PdCrSbO6 (P42nm), (100) surface, ending in 3 O over PdCrSb | r2SCAN+U | local magnetic moment of the topmost Cr atoms: 1.61 μB
Ba3Mo2O7(100) surface (I4/mmm, No. 139), Ba3Mo2O7-terminated, with Ba3Mo2O7 beneath | r2SCAN+U | local magnetic moment of the topmost Mo atoms: 1.01 μB
CuIrF6(010) surface (P-1, No. 2), F-terminated, with 2 F beneath | r²SCAN | local magnetic moment of the topmost Cu atoms: 0.69 μB | local magnetic moment of the topmost Ir atoms: 0.54 μB
CrSnO4(001) surface (P2_1/c, No. 14), O-terminated, with O and CrSn beneath | r²SCAN | local magnetic moment of the topmost Cr atoms: 1.40 μB